amorphous mixed oxide of indium, gallium and zinc in the atomic proportions 2:3:1, O atom (bonded to 3 Ga; 2.36 Å from the defect) at interstitial H (charge -1; as H on metal; nearest metals Ga at 1.7 Å, In at 1.9 Å, Ga at 2.8 Å, Ga at 3.0 Å and Ga at 3.0 Å); DFT (r2SCAN) (remark: such values missed their lab check; a learned potential made the glass; usually not the lowest form at this charge); ¹⁷O quadrupolar coupling constant C_Q 5.24 MHz; η$_{Q}$ 0.21
indium gallium oxide (amorphous, 2 In per 1 Ga), O atom (bonded to 2 In and 2 Ga; 3.65 Å from the defect) at interstitial H (charge -1; as a hydroxyl; nearest metals Ga at 2.3 Å, Ga at 2.4 Å, In at 2.6 Å, In at 2.8 Å and Ga at 3.0 Å); HSE06 on r2SCAN geometries (remark: such values missed their lab check; a learned potential made the glass; it may ionize in a larger cell; metals trap two of the electrons, and in HSE06 such forms are almost never as stable as charge +1; includes a lasting rearrangement of the glass); ¹⁷O quadrupolar coupling constant C_Q -3.02 MHz